With r²SCAN+rVV10, we obtain for Cd2SeCl2 (P3m1) a separation ΔE between the top valence band and the next lower band at the hole band edge of 0.00 eV, a minimum energy separation to the next conduction band for states near the CBM of 2.66 eV, a minimum splitting between the top two valence bands near the VBM of 0.00 eV, an energy of the lowest opposite-spin conduction state above the conduction band minimum of 0.00 eV, a magnitude of the exchange splitting of the valence band edge of 0.00 eV and an average in-plane electron effective mass of 0.24 m_e.
With r2SCAN, we obtain for NaLiZnO2 (P3m1) a separation ΔE between the top valence band and the next lower band at the hole band edge of 0.00 eV, a minimum splitting between the top two valence bands near the VBM of 0.00 eV, an energy of the lowest opposite-spin conduction state above the conduction band minimum of 0.00 eV and a magnitude of the exchange splitting of the valence band edge of 0.00 eV.
Calculations on orthorhombic Rb₃AgSn₄ intermetallic (Pmmn, no. 59) with r²SCAN+rVV10 yield a separation ΔE between the top valence band and the next lower band at the hole band edge of 0.00 eV, a minimum energy separation to the next conduction band for states near the CBM of 0.00 eV, a minimum splitting between the top two valence bands near the VBM of 0.00 eV, an average effective mass of the heavier carrier of 0.46 m_e and a contrast in directionality between electrons and holes of 4.4.
With a calculation of effective masses (r²SCAN on HSE06+D3's structure, without spin-orbit coupling), we obtain for alpha-titanium nitride bromide a separation ΔE between the top valence band and the next lower band at the hole band edge of 0.20 eV, a minimum energy separation to the next conduction band for states near the CBM of 1.29 eV and a minimum splitting between the top two valence bands near the VBM of 0.14 eV.